{"compound": "niobium dioxide bromide", "space_group": "No. 62", "method": "r2SCAN+D4", "E_form [eV/atom]": -2.38}
{"compound": "AuInSnTe4", "space_group": "No. 82", "method": "r2SCAN+rVV10", "E_form [eV/atom]": -0.22}
{"compound": "Ti2VIr2B2", "space_group": "No. 65", "method": "r2SCAN", "E_form [eV/atom]": -0.86}
{"compound": "Ca3Mg2P8", "space_group": "No. 12", "method": "r2SCAN+rVV10", "E_form [eV/atom]": -0.86}